First-principles data

r²SCAN gives Y2Ni6AlTl3 (C2/m) (+2% biaxial strain in the (100) plane) a largest Tl–ligand distance in the first coordination shell of 2.916 Å and a strain along the (100) plane normal of -2.443 %.
GGA-PBEsol gives Rb2TlTb3S6 (C2/m) (at 1 GPa) a largest Tl–ligand distance in the first coordination shell of 3.203 Å and a volume change of -2.064 %.